Computed values

H$_{3}$Si–PH$_{2}$ bond insertion by GaF / MP2 (PySCF, basis: jun-cc-pV(Q+d)Z) / binding energy of the complex 15.10 kJ/mol
Al(SiH$_{3}$) insertion into H$_{3}$Si-Br / CCSD(T) (Psi4, basis: cc-pV(T+d)Z) / binding energy of the complex 12.55 kJ/mol
the insertion of Si(OH)2 into H3Si-PH2 / CCSD(T) (Psi4, basis: def2-TZVPD) / binding energy of the complex 12.44 kJ/mol
the insertion of AlF into H3Si-PH2 / CCSD(T) at the basis limit / binding energy of the complex 9.19 kJ/mol / insertion barrier 104.86 kJ/mol / reaction energy -82.53 kJ/mol
Al(SiH$_{3}$) insertion into H$_{3}$Si-Cl / CCSD(T) (Psi4, basis: cc-pV(T+d)Z) / binding energy of the complex 9.55 kJ/mol
H$_{3}$Si–NH$_{2}$ bond insertion by GeH$_{2}$ / CCSD(T) at the basis limit / binding energy of the complex 78.87 kJ/mol / insertion barrier 4.39 kJ/mol / reaction energy -111.40 kJ/mol
HOH$_{2}$Si–SH bond insertion by Al(OH) / MP2 (PySCF, basis: jun-cc-pV(Q+d)Z) / binding energy of the complex 28.98 kJ/mol
H$_{3}$Si–NH$_{2}$ bond insertion by SiCl(SiH$_{3}$) / CCSD(T) at the basis limit / binding energy of the complex 91.05 kJ/mol / insertion barrier -31.58 kJ/mol / reaction energy -206.72 kJ/mol